First-principles data

PET-OMAD-S (machine-learned potential) run on monoclinic GaAlSSe2 (space group Cc, No. 9) finished: atomic volume = 23.5 A^3/atom
r2SCAN+rVV10 run on orthorhombic MgZn2CrN4 (space group Pmn21, No. 31), gallium substituting for zinc, 1/8 substitution finished: total spin magnetic moment of the cell = 1 μ_B, maximum spin magnetic moment on a single atom = 0.637 μ_B